{"formula": "trigonal ordered In0.5Ga0.5Se", "sg": "P3m1, No. 156", "xc": "HSE06@PBE", "calculated band gap [eV]": 1.0}
{"formula": "Na3As-type Na3Sb", "experiment": "band gap = 1.1 eV (hexagonal, n-type photocathode)", "xc": "HSE", "calculated band gap [eV]": 1.1}
{"formula": "Pt", "case": "slab cut parallel to the (111) plane, ca. 14 Å thick, outermost platinum exchanged for ruthenium", "xc": "GGA-PBEsol", "calculated band gap [eV]": 0.0}
{"formula": "vacancy-ordered double perovskite Rb2PdCl6", "xc": "GW (G0W0@PBE)", "calculated band gap [eV]": 3.4}
{"formula": "beta-MoB2", "experiment": "MoB2 (phase not stated): band gap = 0 eV (a metal, no gap)", "xc": "PBE+rVV10L", "calculated band gap [eV]": 0.0}
{"formula": "Sb", "case": "slab cut parallel to the (0001) plane, ca. 15 Å thick, outermost antimony exchanged for bismuth", "xc": "HSEsol", "remark": "doubtful: the step to a band edge, which was taken from another method's bands, may not hold here", "calculated band gap [eV]": 0.0}
{"formula": "tetragonal Sc3InAlN5(110) slab", "sg": "I4mm, No. 107", "case": "slab thickness = 8.9 Å", "xc": "GGA-PBE", "calculated band gap [eV]": 0.9}
{"formula": "galena (PbS)", "sg": "Fm-3m", "case": "(001) surface, 5.9 Å film", "experiment": "bulk PbS (Fm-3m): band gap = 0.4 eV (298 K)", "xc": "HSEsol", "calculated band gap [eV]": 2.2}
{"formula": "tetragonal ordered Sn0.5Ge0.5O2", "sg": "I41md, No. 109", "xc": "GGA-PBE", "calculated band gap [eV]": 0.8}
{"formula": "tetragonal NaLaO2(110) slab", "sg": "I41/amd, No. 141", "case": "slab thickness = 5.1 Å", "xc": "HSEsol", "calculated band gap [eV]": 2.3}
{"formula": "monoclinic HfSi2N4", "sg": "Cc, No. 9", "xc": "AM05", "calculated band gap [eV]": 1.9}
{"formula": "Ta2VB6", "sg": "R-3m", "xc": "r²SCAN", "calculated band gap [eV]": 0.0}
{"formula": "monoclinic IrCoGeSi(100) slab", "sg": "P21, No. 4", "case": "slab thickness = 9.3 Å", "xc": "GGA-PBE", "calculated band gap [eV]": 0.0}
{"formula": "monoclinic Bi3SbTe6", "sg": "Cm, No. 8", "xc": "HSE", "calculated band gap [eV]": 0.4}
{"formula": "orthorhombic MgTaVO6", "sg": "Amm2, No. 38", "xc": "HSE", "calculated band gap [eV]": 3.5}
{"formula": "Al2Si2O7", "sg": "C2/c", "case": "(001) surface, 13.2 Å film", "xc": "PBE0@PBE", "calculated band gap [eV]": 7.2}